Calculated properties

formula  space group  theory  Debye temperature from elastic constants [K]
In3Al2P2As3  R3m  B3LYP  322.6